- trigonal ordered Sc0.25Al0.75N (No. 156), at 4 GPa: PBEsol volumetric change -2.088 %
- NbZrGe2O8 (P-4m2), at 4.5 GPa: PBEsol volumetric change -2.673 %
- trigonal ordered Ge0.25Si0.75 (No. 156), at 2 GPa: PBEsol volumetric change -2.144 %
- tetragonal RuNbN2 (No. 123), at 12 GPa: PBE volumetric change -3.555 %
- rhombohedral ordered Mg0.5Zn0.5Se (No. 166), at 1.5 GPa: PBE volumetric change -2.160 %
- Bi-2212 (Bi2Sr2CaCu2O8) (No. 139), at 4.5 GPa: PBE+D3(BJ) volumetric change -4.447 %
- tetragonal Pb2HfSnO6 (No. 123), at 10 GPa: PBE volumetric change -5.434 %
- GeBiSbTe4 (R-3m), at 2 GPa: r2SCAN+rVV10 volumetric change -4.916 %
- Hf2WMo3N6 (P3m1), at 3 GPa: r²SCAN volumetric change -0.911 %
- tetragonal NiSi3P4 (No. 121), at 2 GPa: PBE volumetric change -1.830 %
- rhombohedral TlInNP (No. 160), at 1.5 GPa: PBEsol volumetric change -1.791 %
- tetragonal TeMoO6 (No. 123), at 10 GPa: PBE volumetric change -4.539 %
- tetragonal GdCuInO4 (No. 107), at 2 GPa: PBEsol volumetric change -1.252 %
- tetragonal KScAg4O4 (No. 119), at 5 GPa: r²SCAN volumetric change -6.351 %
- hexagonal Li2NF (No. 187), at 10 GPa: PBEsol volumetric change -11.53 %
- rhombohedral CdSiN2 (No. 160), at 4 GPa: PBE volumetric change -2.780 %
- hexagonal K2Hg2BiSb (No. 187), at 2 GPa: PBEsol volumetric change -10.33 %
- trigonal TaPb2CGe2 (No. 156), at 1.5 GPa: PBE volumetric change -2.854 %
- rhombohedral BiSbSe3 (No. 160), at 8 GPa: r²SCAN volumetric change -12.14 %
- hexagonal TiCrP (No. 189), at 5 GPa: r²SCAN volumetric change -2.172 %
- Pt2Ge (P63/mmc), at 5 GPa: PBEsol volumetric change -2.613 %
- tetragonal Mg4CBr4 (No. 139), at 3 GPa: r²SCAN volumetric change -4.649 %
- rhombohedral Pb3HgMgTe5 (No. 160), at 2 GPa: PBE volumetric change -4.339 %
- CaZrO2I2 (P4mm), at 0.5 GPa: PBE+D3(BJ) volumetric change -1.490 %
- tetragonal HgBi2TiO6 (No. 99), at 2 GPa: PBE+D3(BJ) volumetric change -2.709 %
- Sr2IrO4 (I4/mmm), at 3 GPa: PBE volumetric change -2.090 %
- Cu3PSb (P-6m2), at 10 GPa: PBEsol volumetric change -8.864 %
- trigonal MgZn2S2Se (No. 156), at 3 GPa: PBE volumetric change -4.427 %
- Mn6PtAl2 (P-62m), at 10 GPa: PBEsol (remark: doubtful) volumetric change -3.777 %
- tetragonal ordered Hf0.5Ti0.5Se2 (No. 115), at 2 GPa: PBEsol volumetric change -2.149 %
- tetragonal RuCo2PdSi8 (No. 123), at 8 GPa: PBE volumetric change -4.593 %
- tetragonal Hg3CdS2Te2 (No. 123), at 1.5 GPa: PBE volumetric change -2.721 %